Calculated properties

Within transition-state theory with Eckart tunneling on r²SCAN-D4//ωB97X-D3(BJ), the homogeneous gas-phase protolytic reaction between Al(CH3)2Cl and HI producing Al(CH3)2I and HCl (remark: the same calculation in ωB97M-V missed its lab check on rates) is found to have a log10 of the bimolecular rate constant in cm³/(molecule·s) at 100 °C (high-pressure limit) of -11.7, a log10 of the bimolecular rate constant in cm³/(molecule·s) at 200 °C (high-pressure limit) of -11.8, a log10 of the bimolecular rate constant in cm³/(molecule·s) at 300 °C (high-pressure limit) of -12.0 and a log10 of the bimolecular rate constant in cm³/(molecule·s) at 400 °C (high-pressure limit) of -12.1.

Within RPBE on rescaled r²SCAN geometries, F trapped at a vacancy of Si in Ni3Si in Pm-3m (F next to 12 Ni, including the vacancy's formation, F taken from F2 gas, removed Si referred to the pure element) (remark: not checked against measurements; it has a very soft mode at the vacancy, so its vibrations are rough) is found to have a dissolution energy with r2SCAN zero-point correction of 2.58 eV.

The etch step (*O)Si(CH3)3 + HF(g) → *OH + SiF(CH3)3(g) (HF breaking the last Si-O back bond) on (101)-oriented α-cristobalite SiO2 with 4.9 single surface silanol groups per square nanometer (cell area 1.63 nm²) was studied in transition-state theory on HSE06-D3(BJ)//r²SCAN+rVV10 with a ωB97M-V cluster correction (remark: r2SCAN+rVV10 missed its lab check on barriers; a lower path may exist), where its log10 of the rate of passage through the TS in s⁻¹ per free site from the gas-phase reactant at 1 Torr and 25 °C equals -12.9, its log10 of the rate of passage through the TS in s⁻¹ per free site from the gas-phase reactant at 1 Torr and 250 °C equals -6.4, its log10 of the rate of passage through the TS in s⁻¹ per free site from the gas-phase reactant at 1 Torr and 600 °C equals -2.9, its log10 of the rate constant in s⁻¹ for reaction from the adsorbed state at 25 °C equals -12.0, its log10 of the rate constant in s⁻¹ for reaction from the adsorbed state at 250 °C equals -1.3 and its log10 of the rate constant in s⁻¹ for reaction from the adsorbed state at 600 °C equals 4.5.

Hydrogen in an interstitial position in AsGa (1×10²⁰ cm⁻³ of defects in the -1 charge state, neglecting phonon-carrier scattering) was studied in PBEsol (partly with r²SCAN force constants) + T-matrix and Boltzmann transport (remark: the same calculation in r2SCAN missed its lab check on dopants that give free carriers; the defect's scattering is probably a little low; from a small supercell, whose images affect the defect strongly), where its average phonon-defect scattering rate at 0.5 THz due to force-constant changes only equals 0.056 ns⁻¹, its average phonon-defect scattering rate at 1 THz due to force-constant changes only equals 2.1 ns⁻¹, its average phonon-defect scattering rate at 1.5 THz due to force-constant changes only equals 91 ns⁻¹, its average phonon-defect scattering rate at 2 THz due to force-constant changes only equals 54 ns⁻¹, its average phonon-defect scattering rate at 3 THz due to force-constant changes only equals 36 ns⁻¹ and its average phonon-defect scattering rate at 4 THz due to force-constant changes only equals 81 ns⁻¹.

A pair made of a magnesium-for-silicon substitution and a phosphorus-for-silicon substitution in beta-N4Si3 (charge -1, atom: Mg with 4 N at 1.93 to 1.98 Å, part of the defect) was studied in PBEsol ΔSCF on r²SCAN geometries (remark: such values missed their lab check, which had only other elements; the frozen core may make Mg's shifts 10 to 20% too large), where its Mg 2p BE shift referenced to the magnesium-on-silicon defect with charge -2 equals 0.71 eV.

Within PBE0-D3(BJ)//ωB97X-D3(BJ), gaseous SbCl2I (name: dichloroiodoantimony) (remark: not checked against measurements; probably a little low, as the bonds to iodine come out too short) is found to have an EA_v of 0.73 eV and an anion vertical electron detachment energy (VEDE) of 3.57 eV.

An In atom (bonded to 5 O; 2.27 Å from the defect) at an O vacancy holding one H (charge -1; as H on metal; the missing O was bonded to 1 In and 3 Zn; nearest metals Zn at 1.8 Å, Zn at 2.2 Å, In at 2.3 Å, Zn at 2.5 Å and Zn at 3.1 Å) in amorphous In-Zn oxide (In:Zn = 1:5) was studied in LAK on r²SCAN geometries (remark: such values missed their lab check, which had only other elements; a learned potential made the glass; it may ionize in a larger cell; metals trap two of the electrons, and in HSE06 such forms are almost never as stable as charge +1), where its quadrupole coupling constant C_Q of ¹¹⁵In equals 124 MHz.

N(CH3)2-covered Al/Co-terminated CoAl(110) (supercell area of 0.91 nm²) was studied in rev-vdW-DF2 (remark: the program warned about an electronic state), where its work function Φ at 5.5 nm⁻² equals 3.53 eV and its mean Bader charge per adsorbate at 5.5 per nm² equals -0.72 e.

Within DD-r²SCAN, a zirconium-for-magnesium substitution in MgO (minimum-energy configuration at every charge state) (remark: the supercell may bias an open shell's anisotropy; not checked against measurements) is found to have a (dE_f/dε_∥)_min over orientations, (001) biaxial strain, tension positive, q = 0 of -185 meV/%, a biaxial strain coefficient of the defect formation energy ((001) plane, tensile positive), highest value over all orientations, charge state 0 of -137 meV/%, a rate of change of the formation energy with uniaxial-stress tensile strain along [110], q = 0, lowest value over orientations of -87 meV/% and a rate of change of the formation energy with uniaxial-stress tensile strain along [110], q = 0, highest value over orientations of -64 meV/%.

Within PBEsol, an individual Ni atom on the (0001) surface of Ru (remark: the same calculation in r2SCAN+rVV10 missed its lab check on barriers) is found to have an adatom migration barrier for hopping in the most favourable direction of 0.272 eV.

One impact of a neutral 25 eV He atom on clean W(100) (incidence along the surface normal, impact parameter 0.46 Å with respect to first-layer W and 1.80 Å with respect to W at 1.5 Å depth, surface temperature 0 K, depth counted downward from the top host atom) was studied in r²SCAN molecular dynamics (remark: one trajectory, not a mean), where its nearest-neighbor distance dNN of the projectile at 0.4 fs equals 3.50 Å, its nearest-neighbor distance dNN of the projectile at 2.2 fs equals 2.86 Å, its nearest-neighbor distance dNN of the projectile at 4.1 fs equals 2.22 Å, its nearest-neighbor distance dNN of the projectile at 6 fs equals 1.59 Å, its nearest-neighbor distance dNN of the projectile at 8.5 fs equals 1.02 Å and its nearest-neighbor distance dNN of the projectile at 11 fs equals 1.55 Å.

Within r2SCAN, In-doped wurtzite GaN with In on 33.3% of cation sites ((0001) epitaxial film, biaxial strain of +3%, alloy modelled by one Ga32In16N48 SQS, spatially uniform P reversal passing through hexagonal BN-like layers) (remark: the same calculation in r2SCAN+rVV10 missed its lab check; real films switch at far lower fields) is found to have an intrinsic Ec from the steepest slope of the path (forward) of 30.5 MV/cm and an ideal coercive field from the steepest point of the switching energy profile, backward of 30.8 MV/cm.